Calculated properties

compound  system  functional  remark  result
Ta(NMe2)5 adsorbed on hydroxylated monoclinic HfO2(-111), with 2.3 terminal OH and 2.3 bridging OH per nm²  coverage 0.76 per nm², intact  r2SCAN+rVV10  at best metastable, as a reacted form is lower in r2SCAN+rVV10  shortest bond from adsorbate Ta to surface O 2.29 Å; shortest hydrogen bond (O-H···N, from the surface's H to the acceptor) 1.84 Å; largest change in Ta-N bond length on adsorption 0.104 Å; largest change in C-H bond length on adsorption 0.017 Å; largest change in C-N bond length on adsorption -0.015 Å
Ta(NMe2)5 adsorbed on amorphous Al2O3 with 7.2 OH per nm²  coverage 0.45 per nm², intact  r2SCAN+rVV10  partly dissociated, with a bond stretched by over 18%; one small patch, and a learned potential made the glass; the surface is metastable, as it has a lower form; at best metastable, as a reacted form is lower in r2SCAN+rVV10; a bond of the surface opens  shortest bond from adsorbate Ta to surface O 2.10 Å; shortest bond from adsorbate N to surface Al 2.00 Å; largest change in Ta-N bond length on adsorption 0.388 Å; largest change in C-N bond length on adsorption 0.022 Å; largest change in C-H bond length on adsorption -0.016 Å